[RPBE//r2SCAN+rVV10] clean GaP(110), etch step (*F)(*PH)GaF2 → the surface without it + GaF3(g) (GaF3 leaving; once the site has reacted with 3 HF), 1.25 nm^2 surface supercell (remark: not checked against measurements): ΔE_rxn (to separated products) = 1.17 eV, product desorption energy = 1.13 eV
[harmonic transition-state theory on RPBE//rev-vdW-DF2] dissociation of adsorbed N2H4 into 2 adsorbed NH2 on Ir(111) with 2.9 preadsorbed PF3 per nm², cell cross-section 1.03 nm^2 (remark: the barrier may be too low, as DFT didn't follow the whole path): log10(k_f/s⁻¹) at 200 °C = 10.2, log10(k_f/s⁻¹) at 300 °C = 10.7, log10(k_f/s⁻¹) at 400 °C = 11.0, log₁₀(k_−1/s⁻¹), reverse step, per site with θ = 1 for each reacting adsorbate, T = 300 °C = 2.7